DFT results

1. La2Hf2O5S2 [#139], at 600 K: r2SCAN lattice thermal conductivity along the a axis 5.7 W m⁻¹ K⁻¹, lattice contribution to the b-axis thermal conductivity 5.7 W m⁻¹ K⁻¹, κ_lat (c axis) 2.5 W m⁻¹ K⁻¹
2. Mo2Ga2C [#194]: r2SCAN vibrational Helmholtz free energy at 50 K 48 meV atom⁻¹, vibrational Helmholtz free energy at 100 K 45 meV atom⁻¹, vibrational Helmholtz free energy at 200 K 31 meV atom⁻¹, vibrational Helmholtz free energy at 298 K 7 meV atom⁻¹, vibrational Helmholtz free energy at 600 K -105 meV atom⁻¹, vibrational Helmholtz free energy at 1000 K -311 meV atom⁻¹
3. CaGaSn [#194]: r2SCAN critical temperature for superconductivity with Coulomb parameter μ* = 0.10 0.00 K, critical temperature for superconductivity with Coulomb parameter μ* = 0.16 0.00 K
4. Cd(OH)Cl [#186]: r2SCAN ordinary index of refraction no (E ⊥ c) 1.864, nc 1.802
5. SrCaSn2Te4 [P2/m], electrons: r2SCAN + SOC largest ratio of power factor to scattering time at 300 K with a thermopower of at least 100 μV/K in magnitude 3.7 ×10¹⁰ W/(m K² s), largest ratio of power factor to scattering time at 600 K with a thermopower of at least 100 μV/K in magnitude 29 ×10¹⁰ W/(m K² s)
6. W3Se4S2 [P-6m2]: r2SCAN and r2SCAN+rVV10 (remark: signs depend on the cell's orientation) optical-phonon contribution to the Pockels tensor element r22 -0.04 pm/V
7. Ba2GeS5 [#8]: r2SCAN and r2SCAN+rVV10 (remark: signs depend on the cell's orientation) electro-optic coefficient r33 7.82 pm/V, electro-optic coefficient r62 4.17 pm/V, electro-optic coefficient r21 3.23 pm/V, electro-optic coefficient r11 2.50 pm/V, electro-optic coefficient r13 -1.43 pm/V, electro-optic coefficient r23 -0.93 pm/V
8. ZnScRhO4 [#74], mobile electrons: HSE06 + SOC Seebeck coefficient α for a doping density of 1e+18/cm³ at 900 K -590 μV K⁻¹, Seebeck coefficient α for a doping density of 1e+19/cm³ at 900 K -394 μV K⁻¹, Seebeck coefficient α for a doping density of 1e+20/cm³ at 900 K -214 μV K⁻¹, Seebeck coefficient α for a doping density of 1e+21/cm³ at 900 K -120 μV K⁻¹
9. AgAuO2 [#14], mobile holes (h⁺): HSE06 + SOC Seebeck coefficient α for a doping density of 1e+18/cm³ at 600 K 680 μV K⁻¹, Seebeck coefficient α for a doping density of 1e+19/cm³ at 600 K 483 μV K⁻¹, Seebeck coefficient α for a doping density of 1e+20/cm³ at 600 K 295 μV K⁻¹, Seebeck coefficient α for a doping density of 1e+21/cm³ at 600 K 154 μV K⁻¹
10. Ca3Ni4Si4 [I-43m]: r2SCAN RMS Fermi speed 0.32 ×10⁶ m/s, ω_log 22 meV, ħω̄_2 26 meV, Eliashberg function moment 2∫ω α²F(ω) dω 260 meV², λ-weighted median phonon energy 22 meV, maximum phonon energy 51 meV
11. Sr2Ru3O8 [C2/m]: r2SCAN and HSE06 frequency of the highest polar LO mode 688 cm⁻¹
12. Ti2O(PO4)2 [C2/m], at 600 K: r2SCAN phononic part of the thermal conductivity 2.8 W m⁻¹ K⁻¹, isotopically pure lattice thermal conductivity 2.8 W m⁻¹ K⁻¹, lattice contribution to the thermal conductivity with 100 nm grains 2.5 W m⁻¹ K⁻¹, phonon thermal diffusivity Dph 0.90 mm²/s, CV 3.12 MJ/(m³ K), heat-capacity-weighted anharmonic linewidth-to-frequency ratio in percent 5.0